Simulation summary

| Crystal | Symmetry | Case | Method | Remark | Result |
|---|---|---|---|---|---|
| adsorbed C atom on ZrSi2(021) with Si termination | - | axes c < a < b, 1.6 C atoms/nm², most stable site | RPBE on rescaled rev-vdW-DF2 geometries | the same calculation in rev-vdW-DF2 missed its lab check on pure metals | C adatom binding energy (gas reference: CH4 − 2 H2, exothermic negative) 1.80 eV |
| atomic P on ferromagnetic Ni(100) facets | - | 1.8 P atoms/nm², most stable site | r²SCAN+rVV10 on rescaled rev-vdW-DF2 geometries | the same calculation in rev-vdW-DF2 missed its lab check on pure metals | adsorption energy of P relative to gas-phase PH3 − 3/2 H2 (negative = exothermic) -2.48 eV |
| rock-salt MgO:Ti,Li with 1 Ti_Mg and 2 Li_Mg in 16 formula units | - | lowest arrangement found, stress-free, space group I4/mmm, pseudocubic axes a ≤ b ≤ c | LDA | the same calculation in PBEsol on the r2SCAN+rVV10 structure missed its lab check | optical dielectric constant ε_opt (E ∥ a) 3.43; high-frequency dielectric constant along b 3.43; ε_∞ along c 3.43 |
| CoSi | P213 | free-standing (110) slab, 0.62 nm thick,, 12 atomic layers, both faces Si-terminated and cut 0.58 Å above the next Co/Si layer, with 3.7 Cl atoms/nm² adsorbed in an ordered layer on the top face | r²SCAN | this method missed its lab check on elements' work functions; magnetic here, unlike the bulk, perhaps spuriously | average work function of the top and bottom surfaces 4.79 eV |
| RuCl2(CO)3* → RuCl2(CO)2* + CO* on Ru(0001) precovered with 7.9 O atoms/nm² | - | 1.02 nm² cell | harmonic transition-state theory on rev-vdW-DF2 | this method missed its lab check on clean surfaces' barriers; may be too fast, as any rise to the separated fragments isn't counted | log10 k_fwd (s⁻¹) at 200 °C 7.1; log10 k_fwd (s⁻¹) at 300 °C 8.0; log10 k_fwd (s⁻¹) at 400 °C 8.7; base-10 logarithm of the reaction probability per incident gas molecule at 300 °C, if not blocked by the layer 0.0 |
| Cd-doped GaP (F-43m, 3.9×10²⁰ cm⁻³, 1.56% of Ga sites substituted) | - | periodic array of neutral dopants, at the undoped r2SCAN lattice, no spin-orbit coupling | r²SCAN | not checked against measurements | computed E_C − E_V of the undoped host 1.851 eV |
| amorphous SiO2 with a surface OH concentration of 4.1 × 10¹⁴ cm⁻² | - | etch step (*O)2SiF2 + ClF3(g) → (*O)SiF3 + *OClF2 (ClF3 breaking the Si-O back bond; once the site has reacted with 1 HF), at the Si that starts bonded to F at 1.57, F at 1.58, O at 1.60 and O at 1.61 Å, whose 1.61 Å bond breaks, 1.45 nm² cell | HSE06-D3(BJ)//r²SCAN+rVV10 with a ωB97M-V cluster correction | r2SCAN+rVV10 missed its lab check on barriers; a higher saddle may lie on the way; a lower path may exist; one patch of a glass that a learned potential made; one site of one small amorphous model; the surface is metastable, as it has a lower form | E_act (adsorbed reactants → TS) 0.55 eV; energy of the transition state with respect to the infinitely separated reactants 0.12 eV; backward activation energy E_a,b 0.62 eV; overall energy barrier (largest rise from any state to a later one) 0.55 eV |
| clean Ta(110) | - | N atom (bonded to 5 Ta of the surface) of reacted NO (split into N (on Ta) and O (on Ta)), coverage 0.81 per nm² | PBEsol ΔSCF on r²SCAN+rVV10 geometries | not checked against measurements; other products may be lower | E_B(N 1s) + Φ(adsorbate-free surface) − E_B(N 1s of N bonded to 3 H in gas-phase NH3) -3.22 eV |
| 4H-SiC | P63mc | Mg on Si's site next to a vacancy of Si, on the quasi-cubic site of Si and the quasi-cubic site of Si, net spin 0 μB at charge 0 and 1 μB at charge -1, in a metastable form at charge -1 | HISS | the same atoms are lower as another defect; the spin is unsure; may be a broken-symmetry spin state; such values missed their lab check | vertical PL energy, conduction band electron captured by the defect at q = 0 1.15 eV; vertical photoionization energy for electron emission from charge state -1 2.10 eV; vertical emission energy for radiative hole capture at charge state -1 1.58 eV; vertical photoionization energy for hole emission from charge state 0 2.53 eV |
| the reaction WH2Cp2(g) + 2 NH3(g) → W(s) + 4 C2H4(g) + 2 HCN(g) | - | - | CCSD(T) with measured sublimation enthalpies | - | heat of reaction at 298 K (ΔH) 2.98 eV |
| the reaction Si2H6* → SiH3SiH2* + H* on Si-terminated Mo3Si(110) precovered with 5.9 I per nm² | - | 1.35 nm² cell | harmonic transition-state theory on optB88-vdW//rev-vdW-DF2 | the same calculation in rev-vdW-DF2 missed its lab check on clean surfaces' barriers; it may split as it lands; getting through the layer probably has a higher barrier | log10 k_fwd (s⁻¹) at 200 °C 4.3; log10 k_fwd (s⁻¹) at 300 °C 5.4; log10 k_fwd (s⁻¹) at 400 °C 6.1 |
| excess V atom in non-crystalline Ti47N33O20 | - | relaxed from the largest voids, mean over sites | r²SCAN | not checked against measurements; a learned potential made the glass; an estimate, as the glass settled further at some sites | heat of solution relative to bulk V 0.21 eV |
| a-InGaZnO4 (cooling rate 270 K/ps) | - | O atom (neighbours Ga at 1.92 Å (which has 5 O), Zn at 1.94 Å (4 O), Zn at 2.08 Å (5 O), In at 2.36 Å (6 O)), defect-free, quenched sample 7, 1 eV broadening, energy scale calibrated to ZnO's measured peak | r²SCAN with a full core hole | such values missed their lab check; a learned potential made the glass | O K-edge XANES onset energy at σ = 0.25 Mb 532.15 eV; centroid energy of the O K-edge absorption spectrum between 528 and 548 eV 538.71 eV; O K-edge XAS peak position (1st of 3 peaks) 534.0 eV; energy position of oxygen K-edge XANES peak 2 of 3 539.4 eV; O K-edge photoabsorption peak location (no. 3 of 3) 541.9 eV |
| the gas-phase ligand exchange MoO2F2 + TiCl4 → MoO2ClF + TiCl3F | - | - | r²SCAN-D4//ωB97X-D3(BJ) | not checked against measurements; DFT didn't confirm the whole path; a lower saddle may exist | 298 K enthalpy of the transition structure for elementary step 2 of 2 on the singlet PES relative to infinitely separated reactants -17.0 kJ mol⁻¹ |
| AuAl2 | Fm-3m | vacancy-mediated K diffusion, on Al's site, paired with a vacancy of Al, rich limits set by the pure elements or spontaneous vacancies, ignoring other compounds | PBEsol on r²SCAN geometries | the same calculation in r2SCAN missed its lab check; may not be converged with the cell's size; diffusion in real samples may be far faster | activation energy of diffusion with equilibrium vacancies, Au-rich 1.05 eV; activation energy of diffusion with equilibrium vacancies, Al-rich 1.73 eV |
| amorphous In-Ga-Zn oxide (In:Ga:Zn = 2:3:1) | - | In atom (bonded to 6 O; 3.99 Å from the defect) at an O vacancy (charge 0; the missing O was bonded to 1 In, 2 Ga and 1 Zn; nearest metals In at 1.6 Å, Ga at 1.7 Å, Ga at 2.3 Å, Zn at 2.8 Å and Ga at 3.4 Å) | LAK on r²SCAN geometries | such values missed their lab check, which had only other elements; a learned potential made the glass; the sign means little, as η is near 1 | ¹¹⁵In nuclear quadrupole coupling constant (C_Q) 244 MHz |